* Cd₃HgZnTe₅(010) in #8, 9.1 Å film: PBEsol ionization energy 5.18 eV
* As4SeS5, sheet: WC ionization energy 5.92 eV
* GaAs(110), 22.0 Å film: PBEsol ionization energy 4.92 eV; vs experiment: ionisation energy 5.5 eV (zinc blende, single crystal, (110) face, cleaved in UHV)
* wurtzite ZnS(10-10) in #186, 9.8 Å film: LDA ionization energy 6.25 eV; vs experiment: ZnS (phase not stated): ionisation energy 7.5 eV
* YScCl₆ in #146, nanosheet, 2 layers: PBE (remark: doubtful: the reference from which the result counts may be unsound) ionization energy 8.31 eV
* alpha-Li₂O(111), 15.9 Å film: LDA ionization energy 4.42 eV
* Zn₂Ti₃O₈(0001) in #166, 4.7 Å film: PBEsol ionization energy 6.52 eV
* diamond cubic Si in Fd-3m, (110) surface, 5.8 Å film, hydrogen-capped: HSE06@PBE ionization energy 5.23 eV
* WSeTe in #164, nanosheet, 2 layers: HSE06@PBE ionization energy 4.25 eV
* BaAgAs(11-20) in #194, 4.6 Å film: r2SCAN ionization energy 3.45 eV
* Ge₂N₂O(110) in #44, 5.9 Å film: HSE06 ionization energy 7.31 eV
* HfGeO₄(010) in #65, 13.4 Å film: HSE06@PBE ionization energy 8.70 eV